Calculated properties

formula  system  functional  remark  result
surface reaction CH3CHC_ads → CH2CHC_ads + H_ads on single-crystal Ru(0001)  -  harmonic transition-state theory on optB88-vdW//rev-vdW-DF2  the same calculation in rev-vdW-DF2 missed its lab check on barriers  log10 of the forward rate constant in s⁻¹ (200 °C) 5.8; log10 of the forward rate constant in s⁻¹ (300 °C) 7.0; log10 of the forward rate constant in s⁻¹ (400 °C) 7.8; log10 of the backward rate constant in s⁻¹ (300 °C, per site at unit coverages) 6.2
reaction CN* → C* + N* on Rh(111) precovered with 5.0 CH3C per nm²  slab area 1.01 × 10⁻¹⁴ cm² per cell  harmonic transition-state theory on optB88-vdW//rev-vdW-DF2  the same calculation in rev-vdW-DF2 missed its lab check on clean surfaces' barriers; the barrier may be too low, as DFT didn't follow the whole path  log10 of the forward rate constant in s⁻¹ (200 °C) -10.2; log10 of the forward rate constant in s⁻¹ (300 °C) -6.4; log10 of the forward rate constant in s⁻¹ (400 °C) -3.7; log10 of the backward rate constant in s⁻¹ (300 °C, per site at unit coverages) -3.3
NiSi(010) surface step SiClF3(ad) → SiClF2(ad) + F(ad) (Ni/Si-terminated, cell edges b < a < c)  -  harmonic transition-state theory on RPBE//rev-vdW-DF2  the reactant is unbound in this method, so this means little  log10 of the forward rate constant in s⁻¹ (200 °C) 1.3; log10 of the forward rate constant in s⁻¹ (300 °C) 3.2; log10 of the forward rate constant in s⁻¹ (400 °C) 4.5
CH3C* → CH3* + C* on Al/Sc-terminated Al3Sc(111)  -  harmonic transition-state theory on optB88-vdW//rev-vdW-DF2  the same calculation in rev-vdW-DF2 missed its lab check on barriers  log10 of the forward rate constant in s⁻¹ (200 °C) -3.8; log10 of the forward rate constant in s⁻¹ (300 °C) -0.7; log10 of the forward rate constant in s⁻¹ (400 °C) 1.5
decomposition of chemisorbed or physisorbed Hf(NH2)I2 to surface-bound Hf(NH2)I and I on Hf/N-terminated HfN(100)  -  harmonic transition-state theory on RPBE//rev-vdW-DF2  -  log10 of the forward rate constant in s⁻¹ (200 °C) 11.4; log10 of the forward rate constant in s⁻¹ (300 °C) 11.5; log10 of the forward rate constant in s⁻¹ (400 °C) 11.6
reaction Cu(Me-amd)* + H* → Cu* + HMe-amd* on Cu(111)  HMe-amd: N,N'-dimethylacetamidine, Me-amd: N,N'-dimethylacetamidinate  harmonic transition-state theory on r2SCAN+rVV10//rev-vdW-DF2  the same calculation in rev-vdW-DF2 missed its lab check on barriers; the saddle is only one stage's, and another may be higher; DFT didn't follow the whole path  log10 of the forward rate constant in s⁻¹ (200 °C, per site at unit coverages) 4.1; log10 of the forward rate constant in s⁻¹ (300 °C, per site at unit coverages) 5.8; log10 of the forward rate constant in s⁻¹ (400 °C, per site at unit coverages) 7.0; log10 of the backward rate constant in s⁻¹ (300 °C, per site at unit coverages) 8.4
SiH4* dissociation to SiH3* + H* over Br-precovered (8.8 nm⁻²), Si-terminated C54-TiSi2(111)  slab area 1.36 × 10⁻¹⁴ cm² per cell  harmonic transition-state theory on RPBE//rev-vdW-DF2  the surface itself rearranges; the layer rearranges into a lower form than its reference; the layer has a lower arrangement that the search missed; the barrier may be too high, as the path starts above the reactants' lowest state; counts from the reactant's rearranged layer; the top may be too high, as its layer is in a higher form than the reactant's; the search may have missed a lower arrangement of the layer; may include a further rebuilding of the surface; the layer is metastable; the reactant is unbound in this method, so this means little  log10 of the forward rate constant in s⁻¹ (200 °C) -11.9; log10 of the forward rate constant in s⁻¹ (300 °C) -8.0; log10 of the forward rate constant in s⁻¹ (400 °C) -5.2
surface reaction BH2Br_ads → BH2_ads + Br_ads on single-crystal Mo(110)  -  harmonic transition-state theory on rev-vdW-DF2  this method missed its lab check on barriers; the saddle is mainly another motion than the bond's breaking  log10 of the forward rate constant in s⁻¹ (200 °C) 12.1; log10 of the forward rate constant in s⁻¹ (300 °C) 12.1; log10 of the forward rate constant in s⁻¹ (400 °C) 12.2; log10 of the backward rate constant in s⁻¹ (300 °C, per site at unit coverages) 2.4; log10 of the reaction probability per collision from the gas (300 °C) 0.0
TaCl5_ads → TaCl4_ads + Cl_ads on aluminum-terminated Al3Ta(110)  -  harmonic transition-state theory on r2SCAN+rVV10//rev-vdW-DF2  the same calculation in rev-vdW-DF2 missed its lab check on barriers; the program warned about an electronic state  log10 of the forward rate constant in s⁻¹ (200 °C) 8.9; log10 of the forward rate constant in s⁻¹ (300 °C) 9.6; log10 of the forward rate constant in s⁻¹ (400 °C) 10.1; log10 of the backward rate constant in s⁻¹ (300 °C, per site at unit coverages) 1.6; log10 of the reaction probability per collision from the gas (300 °C) 0.0
reaction Co(iPr-amd)* → Co(CH3CH(CH2)NC(CH3)NCH(CH3)CH3)* + H* on Co(0001)  iPr-amd: N,N'-diisopropylacetamidinate  harmonic transition-state theory on rev-vdW-DF2  this method missed its lab check on barriers  log10 of the forward rate constant in s⁻¹ (200 °C) 5.3; log10 of the forward rate constant in s⁻¹ (300 °C) 6.7; log10 of the forward rate constant in s⁻¹ (400 °C) 7.7; log10 of the backward rate constant in s⁻¹ (300 °C, per site at unit coverages) 5.2
dissociation of adsorbed NiI into adsorbed Ni and adsorbed I on Al/Ni-terminated NiAl(110)  -  harmonic transition-state theory on r2SCAN+rVV10//rev-vdW-DF2  the same calculation in rev-vdW-DF2 missed its lab check on barriers  log10 of the forward rate constant in s⁻¹ (200 °C) 7.4; log10 of the forward rate constant in s⁻¹ (300 °C) 8.3; log10 of the forward rate constant in s⁻¹ (400 °C) 8.9; log10 of the backward rate constant in s⁻¹ (300 °C, per site at unit coverages) 9.6
reaction cyclo[CCCHCHCH]* → CCHCHCHC* on Al-terminated γ-TiAl(110)  -  harmonic transition-state theory on rev-vdW-DF2  this method missed its lab check on barriers  log10 of the forward rate constant in s⁻¹ (200 °C) 10.8; log10 of the forward rate constant in s⁻¹ (300 °C) 11.2; log10 of the forward rate constant in s⁻¹ (400 °C) 11.5; log10 of the backward rate constant in s⁻¹ (300 °C) 6.5
surface reaction OBO_ads → BO_ads + O_ads on single-crystal Ir(211)  -  harmonic transition-state theory on optB88-vdW//rev-vdW-DF2  the same calculation in rev-vdW-DF2 missed its lab check on barriers; the barrier may be too low, as DFT didn't follow the whole path  log10 of the forward rate constant in s⁻¹ (200 °C) 0.1; log10 of the forward rate constant in s⁻¹ (300 °C) 2.2; log10 of the forward rate constant in s⁻¹ (400 °C) 3.7; log10 of the backward rate constant in s⁻¹ (300 °C, per site at unit coverages) 5.6
SiBrCl2_ads → SiBrCl_ads + Cl_ads on silicon-terminated Mo3Si(110)  -  harmonic transition-state theory on r2SCAN+rVV10//rev-vdW-DF2  the same calculation in rev-vdW-DF2 missed its lab check on barriers  log10 of the forward rate constant in s⁻¹ (200 °C) 8.6; log10 of the forward rate constant in s⁻¹ (300 °C) 9.4; log10 of the forward rate constant in s⁻¹ (400 °C) 9.9; log10 of the backward rate constant in s⁻¹ (300 °C, per site at unit coverages) 10.1
SiClOC(CH3)(CHC(CH3)(O))* → SiOC(CH3)(CHC(CH3)(O))* + Cl* on the Ru/Si-terminated (110) surface of CsCl-type RuSi  -  harmonic transition-state theory on RPBE//rev-vdW-DF2  -  log10 of the forward rate constant in s⁻¹ (200 °C) 7.7; log10 of the forward rate constant in s⁻¹ (300 °C) 8.9; log10 of the forward rate constant in s⁻¹ (400 °C) 9.8; log10 of the backward rate constant in s⁻¹ (300 °C, per site at unit coverages) 10.4
SiFN(CH3)2_ads → SiN(CH3)2_ads + F_ads on silicon-terminated CoSi2(111)  -  harmonic transition-state theory on RPBE//rev-vdW-DF2  -  log10 of the forward rate constant in s⁻¹ (200 °C) 7.6; log10 of the forward rate constant in s⁻¹ (300 °C) 8.7; log10 of the forward rate constant in s⁻¹ (400 °C) 9.5; log10 of the backward rate constant in s⁻¹ (300 °C, per site at unit coverages) 7.3
reaction H2O* + O* → 2 OH* on Si-terminated IrSi(011) (axes b < a < c)  -  harmonic transition-state theory on RPBE//rev-vdW-DF2  -  log10 of the forward rate constant in s⁻¹ (200 °C, per site at unit coverages) 13.0; log10 of the forward rate constant in s⁻¹ (300 °C, per site at unit coverages) 13.1; log10 of the forward rate constant in s⁻¹ (400 °C, per site at unit coverages) 13.1; log10 of the backward rate constant in s⁻¹ (300 °C, per site at unit coverages) -5.4
reaction Mo(cyclo[CCHCHCHCHCH])(C6H6)* → Mo(C6H6)* + cyclo[CCHCHCHCHCH]* on Si-terminated hexagonal MoSi2(10-11)  -  harmonic transition-state theory on r2SCAN+rVV10//rev-vdW-DF2  the same calculation in rev-vdW-DF2 missed its lab check on barriers  log10 of the forward rate constant in s⁻¹ (200 °C) 12.1; log10 of the forward rate constant in s⁻¹ (300 °C) 12.2; log10 of the forward rate constant in s⁻¹ (400 °C) 12.3; log10 of the backward rate constant in s⁻¹ (300 °C, per site at unit coverages) 5.1
reaction Ir(Cp)* → Ir* + (Cp)* on Al/Ir-terminated IrAl(110)  -  harmonic transition-state theory on RPBE//rev-vdW-DF2  DFT didn't follow the whole path  log10 of the forward rate constant in s⁻¹ (200 °C) -7.9; log10 of the forward rate constant in s⁻¹ (300 °C) -4.4; log10 of the forward rate constant in s⁻¹ (400 °C) -1.9; log10 of the backward rate constant in s⁻¹ (300 °C, per site at unit coverages) 8.6
reaction Mo((CH3)3CNH)(NH)* → Mo((CH3)3CNH)N* + H* on Mo/N-terminated β-Mo2N(001)  -  harmonic transition-state theory on RPBE//rev-vdW-DF2  -  log10 of the forward rate constant in s⁻¹ (200 °C) 2.1; log10 of the forward rate constant in s⁻¹ (300 °C) 4.0; log10 of the forward rate constant in s⁻¹ (400 °C) 5.4; log10 of the backward rate constant in s⁻¹ (300 °C, per site at unit coverages) 4.2
decomposition of surface-bound SiF2N(CH3)2 to surface-bound N(CH3)2 and SiF2 on silicon-terminated NiSi2(111)  -  harmonic transition-state theory on rev-vdW-DF2  this method missed its lab check on barriers  log10 of the forward rate constant in s⁻¹ (200 °C) 7.2; log10 of the forward rate constant in s⁻¹ (300 °C) 8.3; log10 of the forward rate constant in s⁻¹ (400 °C) 9.0; log10 of the backward rate constant in s⁻¹ (300 °C, per site at unit coverages) 9.4
decomposition of chemisorbed or physisorbed Ti(NH)Cl to surface-bound TiNCl and H on N/Ti-terminated TiN(100)  -  harmonic transition-state theory on optB88-vdW//rev-vdW-DF2  the same calculation in rev-vdW-DF2 missed its lab check on barriers; the barrier may be too low, as DFT didn't follow the whole path  log10 of the forward rate constant in s⁻¹ (200 °C) 3.1; log10 of the forward rate constant in s⁻¹ (300 °C) 4.8; log10 of the forward rate constant in s⁻¹ (400 °C) 5.9; log10 of the backward rate constant in s⁻¹ (300 °C, per site at unit coverages) 11.8
HCN_ads → CN_ads + H_ads on silicon-terminated Mo5Si3(110)  -  harmonic transition-state theory on rev-vdW-DF2  this method missed its lab check on barriers; a much lower path may exist  log10 of the forward rate constant in s⁻¹ (200 °C) 3.6; log10 of the forward rate constant in s⁻¹ (300 °C) 5.3; log10 of the forward rate constant in s⁻¹ (400 °C) 6.6; log10 of the backward rate constant in s⁻¹ (300 °C, per site at unit coverages) 2.5; log10 of the reaction probability per collision from the gas (300 °C) 0.0
reaction Ta(N(CH3)2)3(NH3)* → Ta(N(CH3)2)3(NH2)* + H* on N-terminated ε-TaN(10-11)  -  harmonic transition-state theory on rev-vdW-DF2  this method missed its lab check on barriers  log10 of the forward rate constant in s⁻¹ (200 °C) 9.7; log10 of the forward rate constant in s⁻¹ (300 °C) 10.3; log10 of the forward rate constant in s⁻¹ (400 °C) 10.7; log10 of the backward rate constant in s⁻¹ (300 °C, per site at unit coverages) -4.9
reaction CoCp(CO)* → Co(Cp)* + CO* on Co/Si-terminated CoSi(100)  -  harmonic transition-state theory on optB88-vdW//rev-vdW-DF2  the same calculation in rev-vdW-DF2 missed its lab check on barriers  log10 of the forward rate constant in s⁻¹ (200 °C) 10.7; log10 of the forward rate constant in s⁻¹ (300 °C) 11.0; log10 of the forward rate constant in s⁻¹ (400 °C) 11.2; log10 of the backward rate constant in s⁻¹ (300 °C, per site at unit coverages) 4.6
surface reaction CHNH2_ads → CNH2_ads + H_ads on single-crystal W(110)  -  harmonic transition-state theory on r2SCAN+rVV10//rev-vdW-DF2  the same calculation in rev-vdW-DF2 missed its lab check on barriers  log10 of the forward rate constant in s⁻¹ (200 °C) 10.9; log10 of the forward rate constant in s⁻¹ (300 °C) 11.3; log10 of the forward rate constant in s⁻¹ (400 °C) 11.6; log10 of the backward rate constant in s⁻¹ (300 °C, per site at unit coverages) 4.4
the reaction H2* → 2 H* on Al/Co-terminated CoAl(110)  -  harmonic transition-state theory on r2SCAN+rVV10//rev-vdW-DF2  the same calculation in rev-vdW-DF2 missed its lab check on barriers; it probably has a faster way to split; the saddle is mainly another motion than the bond's breaking; the slab's lower magnetic state isn't used  log10 of the forward rate constant in s⁻¹ (200 °C) 11.1; log10 of the forward rate constant in s⁻¹ (300 °C) 11.1; log10 of the forward rate constant in s⁻¹ (400 °C) 11.1; log10 of the backward rate constant in s⁻¹ (300 °C, per site at unit coverages) -0.8; log10 of the reaction probability per collision from the gas (300 °C) -0.6